| Formula | Space group | System | Functional | Result |
|---|---|---|---|---|
| ErAsTe | Pnma, orthorhombic | - | DFT (r2SCAN) | highest lattice vibrational frequency 228 1/cm; mean vibrational frequency 122 1/cm; first-moment Debye temperature 234 K; width of the largest phonon bandgap 9 1/cm; ZPE 22.7 meV/atom; specific heat at constant volume at 298 K 0.196 kJ/(kg K) |
| tungsten aluminum boride MAB phase | - | - | DFT (r2SCAN) | a-axis resistivity at 300 K 12 micro-ohm cm; electrical resistivity along the b axis at 300 K 57 micro-ohm cm; ρ (I ∥ c) at 300 K 20 micro-ohm cm |
| NiGaSn | F-43m, cubic | - | DFT (r2SCAN) | maximum phonon energy 28 meV |
| BaCa2F6 | C2/m, monoclinic | 300 K | DFT (r2SCAN) | a-axis lattice thermal conductivity 1.2 W/m-K; LTC along the b-axis 2.1 W/m-K; phonon thermal conductivity parallel to c 1.4 W/m-K |